Simulation summary

one additional S atom incorporated in an amorphous WN matrix, averaged over cells, most stable site half occupied in equilibrium with ideal triplet S<sub>2</sub> gas
functional: RPBE on rescaled r2SCAN geometries
remark: not checked against measurements; the glass itself settled at a site, which makes this unsure; a most stable site has a host atom moved to another place, and a lower one may have been missed; a learned potential made the glass
log10 gas pressure (bar, 25 °C): -12.0
log10 gas pressure (bar, 100 °C): -7.6
log10 gas pressure (bar, 400 °C): 0.2

one additional O atom incorporated in an amorphous Ta<sub>50</sub>N<sub>32</sub>O<sub>18</sub> matrix, averaged over cells, most stable site half occupied in equilibrium with ideal triplet O<sub>2</sub> gas
functional: RPBE on rescaled r2SCAN geometries
remark: not checked against measurements; the glass itself settled at a site, which makes this unsure; a most stable site has a host atom moved to another place, and a lower one may have been missed; a learned potential made the glass
log10 gas pressure (bar, 25 °C): -112.5
log10 gas pressure (bar, 100 °C): -87.9
log10 gas pressure (bar, 400 °C): -44.5

one additional F atom incorporated in an amorphous Ru<sub>37</sub>Ta<sub>37</sub>N<sub>26</sub> matrix, mean across supercells, equilibrium occupancy θ = 0.5 at the most stable site, ideal F<sub>2</sub> gas
functional: RPBE on rescaled r2SCAN geometries
remark: not checked against measurements; a most stable site has a host atom moved to another place, and a lower one may have been missed; a learned potential made the glass
log10 gas pressure (bar, 25 °C): -82.6
log10 gas pressure (bar, 100 °C): -64.2
log10 gas pressure (bar, 400 °C): -31.8

one additional O atom incorporated in an amorphous Ta<sub>50</sub>Si<sub>20</sub>N<sub>30</sub> matrix, averaged over cells, most stable site half occupied in equilibrium with ideal triplet O<sub>2</sub> gas
functional: r²SCAN
remark: not checked against measurements; a most stable site has a host atom moved to another place, and a lower one may have been missed; the glass itself settled at a site, which makes this unsure; a site's energy may be too low, if the glass itself settled; a learned potential made the glass
log10 gas pressure (bar, 25 °C): -117.1
log10 gas pressure (bar, 100 °C): -91.6
log10 gas pressure (bar, 400 °C): -46.6

one additional O atom incorporated in an amorphous Ru<sub>50</sub>Zr<sub>50</sub> matrix, averaged over cells, most stable site half occupied in equilibrium with ideal triplet O<sub>2</sub> gas
functional: PBEsol on rescaled r2SCAN geometries
remark: not checked against measurements; a most stable site has a host atom moved to another place, and a lower one may have been missed; a learned potential made the glass
log10 gas pressure (bar, 25 °C): -152.4
log10 gas pressure (bar, 100 °C): -120.0
log10 gas pressure (bar, 400 °C): -62.5